Calculated properties

DFT-PBEsol run on La4PdPt3Ge4N4 (space group I-42m) finished: density of states within about 0.4 eV of the Fermi level = 0.357 states/eV per atom, energy of mixing from LaPdGeN and LaPtGeN in the P4/nmm structure = -3.726 meV/atom